Simulation summary

Crystal & Space group & Case & Theory & Remark & Result \\
\hline
a-In–Ga–Zn–O with cation ratio In:Ga:Zn = 10:1:1 & - & O atom (bonded to 4 In at 2.12 to 2.29 Å), no defects, quench #2 & HSE06 on r2SCAN geometries & such values missed their lab check; a learned potential made the glass & ¹⁷O quadrupolar coupling constant C_Q -3.15 MHz \\
N3 Nb4 & I4/mmm & interstitial W diffusion & DFT (r2SCAN) & - & tungsten Bader net charge in the minimum-energy state -0.02 e; m_W, lowest-energy state 0.0 μ_B; relaxation volume in the lowest-energy state 19.5 Å^3; shortest W-N distance in the lowest-energy state 2.25 Å; shortest W-Nb distance in the lowest-energy state 2.37 Å \\
B replacing one Ni atom at a depth of 0.7 Å in Ni-terminated δ-Ni₂Si(100) & - & lattice constants ordered b < a < c & RPBE on rescaled rev-vdW-DF2 geometries & the same calculation in rev-vdW-DF2 missed its lab check on pure metals & energy of the impurity at this site relative to the same kind of site 3.8 Å deep (negative means more stable here) -0.18 eV \\
P-doped amorphous SiO2 (PSG) with eight Si atoms for every P atom (simulation cell Si₃₂P₄O₇₄) & - & reaction P-O + HCl → P-Cl + H-O of one molecule with one P-O bond, one site chosen for a low-lying TS, bond length 1.58 Å, attacked P neighbors: 4 O, leaving O neighbors: 1 P + 1 Si, P–O–Si angle: 137° & PBE0-D3(BJ) on r2SCAN+rVV10 geometries & barely checked against measurements; the glass is a bond-switching model; other bonds change too; probably about 0.2 eV too low, to judge by coupled cluster on molecules; the highest of 2 saddles & transition state energy E_TS (referenced to the free gas and pristine glass) 1.28 eV; ΔE‡ relative to the molecule's lowest minimum beside the bond 1.49 eV \\
free-standing (101) slab of polar orthorhombic (Pca21) ZrO₂ with 8 cation layers & - & polar axis along c, 2 O per surface replaced by 2 F each, per 37 Å² cell & r2SCAN+rVV10 & not checked against measurements; it may have no barrier to the lower form; only metastable & cation-plane spacing d(7–8), numbered inwards from the face at the positive end of the polarisation 1.833 Å \\
BPSG (Si₂₈B₆P₄O₇₅ model, Si:B:P = 14:3:2) & - & one Cl2 molecule, most stable location in one simulation box, center-to-nearest-atom distance in undisturbed glass: 2.94 Å, shortest contact: Cl···O 2.81 Å & rev-vdW-DF2 on r2SCAN+rVV10 geometries & not checked against measurements; the glass is a bond-switching model & insertion energy (from the gas phase, negative when bound) -0.40 eV \\
gas-phase dissociative electron attachment e⁻ + Ru(allyl)(CO) → Ru(allyl)⁻ + CO & - & - & B2GP-PLYP-D3(BJ)//ωB97X-D3(BJ) & not checked against measurements; a ground state's spin is unsure; lacks the spin-orbit correction & thermodynamic threshold energy at 0 K 1.97 eV \\
a-In–Ga–Zn–O with cation ratio In:Ga:Zn = 5:1:3 & - & In atom (bonded to 5 O and 1 H; to 6 O without the defect; 2.24 Å from the defect) at an O vacancy holding two H (charge +2; as one H on metal and a hydroxyl; the missing O was bonded to 3 In and 1 Ga; nearest metals Ga at 1.8 Å, In at 2.3 Å, In at 2.3 Å, In at 2.3 Å and In at 3.5 Å) & HSE06 on r2SCAN geometries & such values missed their lab check, which had only other elements; a learned potential made the glass; the sign means little, as η is near 1 & ¹¹⁵In quadrupolar coupling constant C_Q -225 MHz \\
bare Ru(0001) versus amorphous SiO2 with 4.1 OH per nm² & - & initial uptake of (2,4-dimethylpentadienyl)(ethylcyclopentadienyl)ruthenium after the inhibitor butanal (100 Pa; a layer with a one-molecule gap in each cell wherever it stays), precursor at 10 Pa & transition-state theory on r2SCAN+rVV10 (no better than guessing on published processes) & this method missed its lab check on sticking probabilities; first steps on ideal surfaces, not a film's selectivity; one patch of a glass that a learned potential made; the slab has a lower form; this approach missed its lab check on selectivity; uptake on Ru(0001) may be too high; uptake on SiO2 is rough & log10 of the relative uptake rate on Ru(0001) versus SiO₂ at 250 °C 5.2; log10 of the relative uptake rate on Ru(0001) versus SiO₂ at 350 °C 3.4 \\
otherwise clean silicon(001)-2×1, strained by −3.0% in-plane & - & reaction Cl* + H* → HCl(g) (recombinative desorption) at neighbouring atoms of two dimers in one row (Si-Cl and Si-H), in-plane supercell area 2.22 nm² & r2SCAN+rVV10 & not checked against measurements; a state with two lone dangling bonds may have a lower, spin-polarized form & energy of reaction to the separated products 2.64 eV \\
gaseous HfCl4(PH3) & - & name: tetrachloro(phosphine)hafnium & PBE0-D3(BJ)//ωB97X-D3(BJ) & not checked against measurements & ionisation energy (vertical) 10.17 eV; adiabatic ionization energy 9.51 eV; vertical electron affinity 0.62 eV; EA (adiabatic) 1.09 eV; vertical detachment energy (VDE) of the anion 1.87 eV \\
4H-silicon carbide & - & S atom occupying a Si lattice site, k-type Si site, M = 0 μB (q = 0), M = 1 μB (q = -1), metastable structure at q = 0 & DD-r2SCAN & such values missed their lab check & vertical photoionisation energy for electron release from charge state -1 1.08 eV; vertical emission energy for radiative hole capture at charge state -1 2.42 eV; vertical photoionization energy for hole emission from charge state 0 3.46 eV \\
Br_Ti in C49-TiSi₂(021) (Si termination, site depth 4.2 Å) & - & axes a < c < b, Br relaxes off the site & rev-vdW-DF2 & the real surface would probably be partly covered by its own adatoms & Δz of Br from the topmost clean-surface atoms (positive outward) -3.73 Å; off-centre displacement of the bromine atom 0.91 Å; Br–Si nearest-neighbour distance 2.43 Å; Br–Ti nearest-neighbour distance 2.73 Å; partial charge on Br from Bader analysis -0.68 e; maximum host-atom displacement Δr_max 0.64 Å \\
gaseous SnH2(AsH3) & - & name: (arsine)dihydridotin & binary-encounter-Bethe (BEB) theory on Hartree-Fock orbitals with an ωB97M-V threshold & not checked against measurements & maximum total EI cross section 10.9 Å²; energy of the electron-impact ionisation cross-section maximum 52 eV \\
hydroxylated α-cristobalite SiO₂(101) (single silanols, 4.9 OH/nm²) & - & band of the O-H stretch of hydrogen-bonded OH bonded to Si (the 2nd highest in wavenumber of 3 such; one mode per cell) at the reacting site after the step O-H* + Si(nPr)(OMe)3 → O-Si(nPr)(OMe)2* + MeOH, 1.6 nm² per periodic cell & rev-vdW-DF2 & such values missed their lab check in r2SCAN+rVV10; the product may have lower forms & harmonic normal-mode frequency 3411 cm-1 \\
gas-phase dissociative electron attachment e⁻ + ZnMe(hmds) → ZnMe⁻ + hmds & - & hmds: bis(trimethylsilyl)amido & ωB97M-V//ωB97X-D3(BJ) & not checked against measurements & thermodynamic threshold energy at 0 K 3.26 eV \\
an isolated pair of neutral Ar and Br atoms & - & lowest electronic state found, relative to the separate atoms & scalar-relativistic r2SCAN & not checked against measurements & two-body interaction energy at 1.8 Å separation 6.673 eV; two-body interaction energy at 2 Å separation 3.241 eV; two-body interaction energy at 2.2 Å separation 1.500 eV; two-body interaction energy at 2.4 Å separation 0.649 eV; two-body interaction energy at 2.6 Å separation 0.251 eV; two-body interaction energy at 2.8 Å separation 0.073 eV \\
Sn-doped β-Ga₂O₃ (C2/m, 4.17% of Ga sites substituted, 1.6×10²¹ cm⁻³) & - & periodic supercell, dopant charge state q = 0, site next to 6 O, undoped r2SCAN cell parameters, site point group m, SOC not included & LAK on r2SCAN geometries & not checked against measurements & free-electron count per dopant 1 \\
gaseous Sc(SiMe3)Cl & - & name: chloro(trimethylsilyl)scandium & ωB97M-V//ωB97X-D3(BJ) & not checked against measurements; a ground state's spin is unsure; spin-contaminated & EA (adiabatic) 1.11 eV \\
pseudomorphic W film on Ag(100) & - & - & r2SCAN+rVV10 & - & biaxial coherency strain relative to the film's own unstrained body-centered cubic (100) plane (positive in tension) -8.8 %; biaxial strain ε vs. fcc (100) at equal volume per atom (tensile > 0) 2.4 % \\
PH3 adsorbed on a free monolayer of MoS2 & - & coverage 0.72 per nm², intact & r2SCAN+rVV10 & - & deformation energy of the surface 0.00 eV; adsorbate distortion energy 0.00 eV; interaction energy of the strained adsorbate and surface in the distortion/interaction analysis -0.18 eV; nonlocal correlation contribution to the adsorption energy (dispersion) -0.12 eV; ΔZPE of adsorption 0.03 eV; highest harmonic ν̃ of the adsorbate 2400 cm-1 \\
gaseous ZrMe3⁻ & - & singlet, anion of: trimethylzirconium & ωB97X-D3(BJ) & - & Zr Hirshfeld charge 0.12 e; Hirshfeld charge on each CH3 ligand -0.37 e \\
reaction Al(C2H5)(Cp)* → Al(C2H5)* + (Cp)* on Al-terminated Al3Ti(110) & - & - & rev-vdW-DF2 & this method puts whole depositions too far uphill & energy change of the surface reaction, each species adsorbed on its own -0.05 eV \\
Y in place of Hf at the 180° domain wall on (100) in polar orthorhombic (Pca21) Hf0.5Zr0.5O2 & - & with the tetragonal pattern kept and the polar layers in register, cations ordered in planes that alternate along c, charge -1, defect at (0, 0, 0) of the non-polar parent's cell, one defect per 51 Å² of wall, wall moving with oxygen staying in its cation tetrahedron & HSE06 on r2SCAN+rVV10 geometries & not checked against measurements; depends on the cell's width & domain-wall motion barrier without the defect, for the same wall area 0.297 eV \\
the reaction CH3C(O)CHCCH2* → CH3CO* + CH2CCH* on Si-terminated IrSi(011) (axes b < a < c) & - & - & RPBE//rev-vdW-DF2 & not checked against measurements & energy change of the surface reaction, each species adsorbed on its own 0.41 eV \\
few-layer WSe₂ (4 layers, stacking order AbA CaC AcA CbC) & - & registry given bottom first, anions in caps & rev-vdW-DF2 & not checked against measurements & average electrostatic potential at the atoms of layer 2 relative to those of layer 1 (layers numbered from the bottom) 61.3 mV; average electrostatic potential at the atoms of layer 3 relative to those of layer 2 (layers numbered from the bottom) 0.0 mV; average electrostatic potential at the atoms of layer 4 relative to those of layer 3 (layers numbered from the bottom) -61.3 mV \\
Pca2₁ Hf₀.₅Zr₀.₅O₂ with 3.12% Sr on cation sites, compensated by vacancies on 1.56% of O sites & - & (111) thin film under -1% biaxial strain, one quasirandom Zr₁₆Hf₁₅SrO₆₃ supercell & DFT-PBEsol & not checked against measurements & mean strain-clamped static permittivity, electronic plus ionic 23.8; static dielectric constant perpendicular to the film plane at constant strain 24.9; mean high-frequency relative permittivity 5.27; static dielectric constant for E ∥ a (long axis), clamped cell 20.9; static relative permittivity ε_r along the b axis at constant strain 25.3; static dielectric constant along the polar c axis at fixed strain 25.2 \\
gas-phase dissociation SiCl2(NHtBu)⁺ → SiCl(NHtBu)⁺ + Cl & - & - & ωB97M-V//ωB97X-D3(BJ) & not checked against measurements & dissociation energy at 0 K 4.55 eV \\
Al(C₂H₅)₂(ads) on Al₃Ta(110) with Al termination & - & - & rev-vdW-DF2 & - & net Bader charge of the adsorbate 0.00 e; Δφ on adsorption at 1.4 nm² per adsorbate 0.08 eV; highest unscaled harmonic adsorbate frequency ω_max 2981 cm-1 \\
clean ruthenium (0001) surface & - & reaction ZnEt* → Zn* + Et* (further dissociation; following ZnEt2 → ZnEt* + Et*; the grafted Zn is bonded to three Ru of the surface), in-plane supercell area 1.01 nm² & transition-state theory on r2SCAN+rVV10 & not checked against measurements & log₁₀ of the first-order rate constant for barrier crossing at 100 °C, in s⁻¹ 7.5; log₁₀ of the first-order rate constant for barrier crossing at 200 °C, in s⁻¹ 8.5; log₁₀ of the first-order rate constant for barrier crossing at 300 °C, in s⁻¹ 9.1; log₁₀ of the first-order rate constant for barrier crossing at 400 °C, in s⁻¹ 9.6 \\
monoclinic hafnia & - & S atom occupying an O lattice site, charge +1, spin 1/2, on the O site with 3 Hf at a mean 2.08 Å, about C1 symmetry, nucleus: O with 3 Hf at 2.07 to 2.14 Å, 2.58 Å from the atom with the most spin & hybrid DFT (HSE06) & this charge is never the stable one & integrated p spin density inside the atomic PAW sphere 0.021 electrons \\
zincblende gallium(III) arsenide & F4̄3m & Er atom occupying a Ga lattice site, 1 × 10²⁰ neutral defects per cubic centimeter & PBEsol (partly with r2SCAN force constants) + T-matrix and Boltzmann transport & the same calculation in r2SCAN missed its lab check; from a small supercell, whose images affect the defect strongly & average inverse relaxation time for phonon-defect scattering at 0.5 THz (mass term only) 0.029 ns⁻¹; average inverse relaxation time for phonon-defect scattering at 1 THz (mass term only) 0.84 ns⁻¹; average inverse relaxation time for phonon-defect scattering at 1.5 THz (mass term only) 22 ns⁻¹; average inverse relaxation time for phonon-defect scattering at 2 THz (mass term only) 37 ns⁻¹; average inverse relaxation time for phonon-defect scattering at 3 THz (mass term only) 19 ns⁻¹; average inverse relaxation time for phonon-defect scattering at 4 THz (mass term only) 9.6 ns⁻¹ \\